Compound & Space group & Case & Method & Remark & Result \\
\hline
Hf4C3 & R-3m & - & DFT-r2SCAN & - & near-Fermi-level density of states (DOS, window half-width ≈ 0.2 eV) 0.376 states/eV per atom \\
Mo3B4 & No. 71 & - & DFT-r2SCAN & - & calculated E_gap 0.00 eV \\
OsCdF6 & No. 148 & neutral Cd vacancy (V(Cd)), 32 atoms/cell & DFT-r2SCAN & doubtful: the run may have ended in a false, metastable or unconverged electronic or spin state & near-Fermi-level density of states (DOS, window half-width ≈ 0.4 eV) 0.234 states/eV per atom; spin polarization around the Fermi energy -100 % \\
WScF6 & No. 225 & substitutional Nb on the W site (Nb(W)), substitution level 1/4 & DFT-r2SCAN & doubtful: a missing or small moment may come from starting with too little spin, or none & substitution energy -4.01 eV \\
In4HgP4S & No. 160 & - & DFT-r2SCAN & - & hole conductivity effective mass (directional harmonic mean) 0.175 m_0 \\
(001)-oriented B1 potassium bromide surface & - & 13.1 Å thick & DFT-HSE06 & - & surface energy 0.11 J m-2 \\
(100)-oriented FeYSi surface & No. 129 & 6.0 Å thick & DFT-PBEsol & - & surface energy 1.89 J m-2 \\
Pd2LuSi & No. 62 & substitutional Sb on the Si site (Sb(Si)), substitution level 1/8 & DFT-r2SCAN & - & near-Fermi-level density of states (DOS, window half-width ≈ 0.4 eV) 0.361 states/eV per atom \\
AlY4S3 & No. 65 & substitutional P on the S site (P(S)) (site 2 of 2), substitution level 1/12 & DFT-HSE06 & - & near-Fermi-level density of states (DOS, window half-width ≈ 0.4 eV) 0.270 states/eV per atom \\
ZnTa2Ti2 & No. 69 & - & DFT-r2SCAN & - & V/N 16.9 Å³/atom \\
ZrVSe4 & P21 & - & HSEsol & - & calculated E_gap 0.00 eV \\
Ag2MgCa3 & No. 123 & - & DFT-HSE06 & - & near-Fermi-level density of states (DOS, window half-width ≈ 0.2 eV) 0.686 states/eV per atom \\
CrAlF6 & R-3 & (11-20) surface, 5.0 Å film & DFT (LDA) & - & conduction band minimum below the vacuum level 7.18 eV \\
CsNaHgS2 & Cmme & Cd substituting for Hg, 1 in 6 & HISS & - & calculated largest E_g near the Fermi energy 3.906 eV; calculated gap between the highest occupied and lowest unoccupied levels 3.906 eV \\
InGeO3 & P-31m & Pb substituting for Ge, 1 in 6 & r2SCANh & - & calculated largest E_g near the Fermi energy 2.186 eV; calculated gap between the highest occupied and lowest unoccupied levels 2.186 eV \\
SnGa8Ca4Ge3 & No. 139 & - & AM05 & - & near-Fermi-level density of states (DOS, window half-width ≈ 0.4 eV) 0.439 states/eV per atom \\